compound, symmetry, case, theory, result, lab value
CsTi3InBi4, "P6/mmm, #191", -, r2SCAN+rVV10, volume 30.5 Å³/atom, -
niobium diantimonide, "C2/m, #12", -, DFT (r2SCAN), magnetic moment 0.00 μB/atom, -
Hf2SnO5, "P21/c, #14", -, hybrid DFT (HSE06), calculated least direct gap 3.30 eV; calculated band gap with spin-orbit coupling 3.27 eV; density 8.28 g/cm³; energy above competing phases 30 meV/atom, -
Ag2CdGeS4, "Pmn21, #31", (010) slab, the study of adsorption in HSE06 (starting from r2SCAN's structures), adsorption energy of CO by HSE06 -0.24 eV, -
Sr7CuPd8F48, P-1, -, DFT (r2SCAN), formation energy -2.43 eV/atom, -
BaSi2O5, Pnma, -, hybrid DFT (HSE06), formation energy -3.05 eV/atom, formation enthalpy = -585.5 kcal/mol (298 K)
Li3Ta8Ir8Al3Sn5, "Cm, #8", (010) slab, DFT (r2SCAN), surface energy 2.32 J/m2, -
Li6Ba8Mg2NF23, "I4/mmm, #139", -, DFT (r2SCAN), volume 13.1 Å³/atom, -
W3FeB3, "Cmcm, #63", -, DFT (r2SCAN), formation energy -0.38 eV/atom, -
KBa3Hf2NbO10, Amm2, -, hybrid DFT (HSE06), calculated least direct gap 2.66 eV, -
Ca2BiNbO6, R3, -, DFT (r2SCAN), magnetic moment 0.00 μB/atom, -
Li2Ba3(O2)4, P-1, -, hybrid DFT (HSE06), calculated least direct gap 4.38 eV; calculated band gap with spin-orbit coupling 4.31 eV; density 4.84 g/cm³; energy above competing phases 40 meV/atom, -
barium metaniobate, "Pbam, #55", hydrogen at an interstitial site, "derived from the study of a defect (r2SCAN, against HSE06's band edges), and from the study of self-trapping (r2SCAN, with the carrier's self-interaction removed)", cost of replacing a hole by a proton -1.65 eV, -
CsLaTe4, "P4/nbm, #125", -, r2SCAN+rVV10, magnetic moment 0.00 μB/atom, -
Ti3Cd2B4, "P-3m1, #164", (0001) slab, DFT (r2SCAN), work function 4.54 eV, -
Zr15WN16, "Cmmm, #65", (110) slab, DFT (r2SCAN), surface energy 1.48 J/m2, -
AlSiCN, P3m1, -, DFT (r2SCAN), shear modulus 161 GPa; Young's modulus 387 GPa, -
Rb4KCuO3, "Immm, #71", -, r2SCAN+rVV10, volume 23.5 Å³/atom, -
LiAg24Ca7F48, "P1, #1", -, DFT (r2SCAN), volume 14.4 Å³/atom, -
Li2HoYTe4, "P3m1, #156", (11-20) slab, r2SCAN+rVV10, surface energy 0.65 J/m2, -
Cu4Mg8Al3SiSe16, "Cmm2, #35", -, r2SCANh, calculated band gap 1.34 eV, -
Na2LuBiTe4, "Imma, #74", -, r2SCAN+rVV10, shear modulus 22 GPa; Young's modulus 55 GPa, -
Li8Sr8Mg2Ga8Al13SiN31, "P1, #1", -, DFT (r2SCAN), volume 11.9 Å³/atom, -
Ni3GeN, "Pm-3m, #221", "(100) slab, without spin polarization", DFT (r2SCAN), work function 4.89 eV, -
Cs2TaVN4, "F-43m, #216", -, DFT (r2SCAN), density 5.79 g/cm³; energy above competing phases 10 meV/atom; cohesive energy 5.18 eV/atom, -
Sc2RuAl3, "P63/mmc, #194", -, DFT (r2SCAN), mean energy of a set of vacancies 2.17 eV, -
SnO(SO4), Pnma, -, hybrid DFT (HSE06), formation energy -1.41 eV/atom, -
Ta4NbRe2Se2, "I4/mmm, #139", (001) slab, rev-vdW-DF2, work function 4.51 eV, -
CaSiAs2, "I-42d, #122", -, HSE06+D3, volume 22.6 Å³/atom, -
La3GaSe6, "Cmc21, #36", -, TASK, calculated excess of the least direct gap over the band gap in TASK 0.04 eV, -
Ba2La8Al2BiO3Te, Cmmm, -, r2SCAN+rVV10, density 6.34 g/cm³; energy above competing phases 53 meV/atom; cohesive energy 5.11 eV/atom; states at Fermi level 0.73 per eV per atom, -
Cs2ZrSnTe4, "P2/m, #10", (111) slab, r2SCAN+rVV10, ionization potential 3.54 eV, -